Calculated properties

We ran optPBE-vdW on Al8Ti (I4/mmm) and found that its D(E) averaged from about 0.2 eV below to about 0.2 eV above EF is 0.572 states/eV per atom.

When C8H20AsLiO4 (C2/c) is calculated with SevenNet-l3i5+D3(BJ) (machine-learned potential), the lowest zone-centre optic mode frequency (negative when imaginary) is 13.22 cm^-1.

When BaKBiTe3 (P21/m) is calculated with r²SCAN, the average volume per atom is 39.9 A^3/atom.

We ran GGA-PBEsol on In5AlP4As2 (P3m1) (remark: doubtful: the gap is so narrow that the bands may be inverted) and found that its effective mass of electrons is 0.04 m_0.